CsKTiF6 (No. 149), on the lattice of CsKZrF6 / HSE06+BSE / binding energy E_b of the lowest-energy direct exciton: 4.260 eV / energy of the lowest optically active exciton: 4.031 eV / real part of the complex refractive index at 589 nm with excitonic effects: 1.501
BaBi2ZrO6 (No. 148), at 4.5 GPa / DFT-PBEsol / calculated band gap: 2.44 eV
KN3 (potassium azide) (No. 166) / DFT-PBEsol / calculated direct band gap: 4.554 eV
TiMoS4 (No. 160) / GFN1-xTB (tight binding) (remark: doubtful: it relaxed to a cell whose proportions differ from the given one's by over 8%) / lowest optical phonon frequency at Γ (imaginary shown as negative): 21.68 cm-1